First-principles data

We ran r2SCAN meta-GGA on Fe6NO [R-3] (remark: doubtful) and found that its c11 is 200.0 GPa, its c12 is 206.3 GPa, its c13 is 105.8 GPa, its c33 is 259.1 GPa and its c44 is -5.17 GPa.
When CdGeN2 [R-3m] is calculated with MACE-MPA-0 (machine-learned potential), the c11 is 89.62 GPa, the c12 is 44.20 GPa, the c13 is 38.90 GPa, the c33 is 207.8 GPa and the c44 is -2.64 GPa.
When WCo2Al [Fm-3m] is calculated with SevenNet-l3i5 (machine-learned potential), the c11 is 244.5 GPa, the c12 is 275.5 GPa and the c44 is 98.67 GPa.
When Tl3SbF6 [R3] is calculated with SevenNet-l3i5 (machine-learned potential), the c11 is 27.96 GPa, the c12 is 28.43 GPa, the c13 is 9.27 GPa, the c33 is 10.25 GPa and the c44 is 4.34 GPa.
When SrMgHg2In2 [P-3m1] is calculated with PET-OMat-S (machine-learned potential) (remark: doubtful: the cell is unstable against strain in DFT), the c11 is 54.96 GPa, the c12 is 38.71 GPa, the c13 is 21.17 GPa, the c33 is 41.74 GPa and the c44 is 0.21 GPa.
When Pb2GeO4 [I4/mmm] is calculated with MACE-MPA-0 (machine-learned potential) (remark: doubtful: the cell is unstable against strain in DFT), the c11 is 159.7 GPa, the c12 is 71.38 GPa, the c13 is 67.99 GPa, the c33 is 129.7 GPa and the c44 is -38.06 GPa.
When Cu4Pd3Sn3 [P3m1] is calculated with MACE-MPA-0 (machine-learned potential), the c11 is 78.67 GPa, the c12 is 92.95 GPa, the c13 is 64.12 GPa, the c33 is 110.8 GPa and the c44 is 17.33 GPa.
We ran MACE-MPA-0 (machine-learned potential) on Y2SiMoO8 [I-4] and found that its c11 is 208.4 GPa, its c12 is 187.1 GPa, its c13 is 98.37 GPa, its c33 is 229.6 GPa and its c44 is 26.69 GPa.
We ran EAM (force field) on PdAg6 [R-3m] and found that its c11 is 158.8 GPa, its c12 is 83.39 GPa, its c13 is 61.78 GPa, its c33 is 178.7 GPa and its c44 is 16.35 GPa.
When CoFe7 [Fm-3m] is calculated with r2SCAN meta-GGA (remark: doubtful), the c11 is 53.03 GPa, the c12 is 241.2 GPa and the c44 is -4.26 GPa.
When ZrWGe [P4/nmm] is calculated with MACE-MPA-0 (machine-learned potential), the c11 is 241.6 GPa, the c12 is 247.4 GPa, the c13 is 70.47 GPa, the c33 is 303.3 GPa and the c44 is 82.31 GPa.
When BePb3S4 [P-43m] is calculated with r2SCAN meta-GGA (remark: doubtful: the cell is unstable against strain in DFT), the c11 is 55.10 GPa, the c12 is 44.37 GPa and the c44 is -45.52 GPa.
When VPt2Ge [I4/mmm] is calculated with PET-OMat-S (machine-learned potential) (remark: not the ground state), the c11 is 209.5 GPa, the c12 is 228.3 GPa, the c13 is 105.0 GPa, the c33 is 313.2 GPa and the c44 is 26.02 GPa.
We ran SG4 on KIn3As2Se2 [P-4m2] (remark: doubtful: the cell is unstable against strain in DFT) and found that its c11 is 66.48 GPa, its c12 is 13.13 GPa, its c13 is 28.53 GPa, its c33 is 60.41 GPa and its c44 is -12.85 GPa.
We ran MACE-MPA-0 (machine-learned potential) on InYAl2N4 [P3m1] and found that its c11 is 212.7 GPa, its c12 is 89.24 GPa, its c13 is 99.98 GPa, its c33 is 216.3 GPa and its c44 is -9.44 GPa.
We ran EAM (force field) on TaMoCo [P3m1] and found that its c11 is 212.3 GPa, its c12 is 115.9 GPa, its c13 is 76.50 GPa, its c33 is 246.7 GPa and its c44 is -9.74 GPa.
When AgIrS2 [P-3m1] (using the NaIrS2 cell parameters) is calculated with MACE-MPA-0+D3(BJ) (machine-learned potential), the c11 is 166.7 GPa, the c12 is 77.36 GPa, the c13 is 66.57 GPa, the c33 is 97.43 GPa and the c44 is -18.18 GPa.
When MgY2Se4 [I-4] (on the lattice of MgIn2Se4) is calculated with r2SCAN meta-GGA, the c11 is 43.82 GPa, the c12 is 42.55 GPa, the c13 is 40.86 GPa, the c33 is 38.89 GPa and the c44 is 11.64 GPa.
When Na2Se [Pn-3m] is calculated with r2SCAN meta-GGA, the c11 is 12.02 GPa, the c12 is 15.33 GPa and the c44 is 3.26 GPa.
When L21 InMnAu2 (using the MgMnAu2 cell parameters) is calculated with SevenNet-l3i5 (machine-learned potential), the c11 is 134.7 GPa, the c12 is 139.6 GPa and the c44 is 26.43 GPa.
When In2PbMo2O8 [R-3m] is calculated with MACE-MPA-0 (machine-learned potential), the c11 is 21.34 GPa, the c12 is 25.57 GPa, the c13 is 15.59 GPa, the c33 is 22.61 GPa and the c44 is -70.67 GPa.
When Cs3VTe4 [I-43m] is calculated with PET-OMAD-S (machine-learned potential), the c11 is 25.61 GPa, the c12 is 2.90 GPa and the c44 is -4.76 GPa.
When Ba2CaRuO6 [I4/m] is calculated with MACE-MPA-0 (machine-learned potential) (remark: not the ground state), the c11 is 174.5 GPa, the c12 is 83.20 GPa, the c13 is 65.21 GPa, the c33 is 182.6 GPa and the c44 is -58.71 GPa.
We ran PET-OMAD-S (machine-learned potential) on Ba2Cu3Se2Te2 [I4/mmm] and found that its c11 is 86.71 GPa, its c12 is 36.63 GPa, its c13 is 12.01 GPa, its c33 is 45.37 GPa and its c44 is -13.39 GPa.